Simulation summary

O13Te5Yb2 (001) (#2); r2SCAN+D4; ionization potential: 5.67 eV